formula, system, functional, remark, "reactant-complex free energy at 25 °C, referenced to the free reactants [kJ/mol]", "relative free energy ΔG of IM1 at 25 °C (bond still intact, new ligand other than water at the metal centre, separated reactants taken as zero) [kJ/mol]", "relative free energy of the second transition structure (H transfer) at 25 °C, with the sum of the isolated reactants set to zero [kJ/mol]", "relative Gibbs energy ΔG of INT2 (bond uncleaved, incoming non-water group bound to the metal, 25 °C, separated reactants as zero) [kJ/mol]", "G(TS3, H transfer) − G(isolated reactants) at 25 °C [kJ/mol]", IM3 free energy (ΔG) measured from the separate reactants at 25 °C with a new group other than water attached to the metal before bond cleavage [kJ/mol]
cleavage of the W–O bond by H3PO4 in water for the WO2(OH)-OWO2OH cluster model of WO3, "explicit solvation by 4 further H2O, 1 mol dm⁻³ etchant, mechanism in which the metal first coordinates the new ligand", ωB97M-V/C-PCM//B3LYP-D4, "this method missed its lab check; includes the metal's uptake of water; the metal may hold too few waters; forms with a further bridge, which can be much lower, were left out", -99.3, -39.5, -14.3, -81.6, -32.7, -72.9